Ca4Ti4GeSi3O20 (space group P1)
functional: DFT-r2SCAN
remark: signs depend on the cell's orientation
second harmonic generation (SHG) coefficient d22: 2.87 pm/V
second harmonic generation (SHG) coefficient d12: -0.89 pm/V
second harmonic generation (SHG) coefficient d11: -0.68 pm/V
second harmonic generation (SHG) coefficient d16: 0.62 pm/V
second harmonic generation (SHG) coefficient d32: 0.41 pm/V
second harmonic generation (SHG) coefficient d23: 0.37 pm/V

SnSr2SeS3 (space group Ama2)
functional: DFT-r2SCAN
remark: signs depend on the cell's orientation
second harmonic generation (SHG) coefficient d32: -15.3 pm/V
second harmonic generation (SHG) coefficient d31: 10.5 pm/V
second harmonic generation (SHG) coefficient d33: -6.10 pm/V

WNa5O4N (space group Cmc2_1)
functional: DFT-r2SCAN
remark: signs depend on the cell's orientation
second harmonic generation (SHG) coefficient d33: 1.65 pm/V
second harmonic generation (SHG) coefficient d32: -1.39 pm/V
second harmonic generation (SHG) coefficient d31: -0.32 pm/V

Ba4In6O13 (barium indium oxide) (space group Iba2)
functional: DFT-r2SCAN
remark: signs depend on the cell's orientation
second harmonic generation (SHG) coefficient d33: -3.15 pm/V
second harmonic generation (SHG) coefficient d32: -2.00 pm/V
second harmonic generation (SHG) coefficient d31: -0.28 pm/V

half-Heusler NiLuSb
functional: DFT-r2SCAN
remark: signs depend on the cell's orientation
second harmonic generation (SHG) coefficient d14: -217 pm/V

Zr3O3N2 (space group Cm)
functional: DFT-r2SCAN
remark: signs depend on the cell's orientation
second harmonic generation (SHG) coefficient d12: -7.77 pm/V
second harmonic generation (SHG) coefficient d13: 6.17 pm/V
second harmonic generation (SHG) coefficient d33: 1.99 pm/V
second harmonic generation (SHG) coefficient d11: -1.48 pm/V
second harmonic generation (SHG) coefficient d32: -0.75 pm/V
second harmonic generation (SHG) coefficient d31: -0.39 pm/V

ZnTi(SO4)3 (space group R3c)
functional: DFT-r2SCAN
remark: signs depend on the cell's orientation
second harmonic generation (SHG) coefficient d31: 3.90 pm/V
second harmonic generation (SHG) coefficient d22: 3.03 pm/V
second harmonic generation (SHG) coefficient d33: -2.99 pm/V

PrP3O9·3H2O (space group P-6)
functional: DFT-r2SCAN
remark: signs depend on the cell's orientation
second harmonic generation (SHG) coefficient d22: -0.24 pm/V
second harmonic generation (SHG) coefficient d11: -0.09 pm/V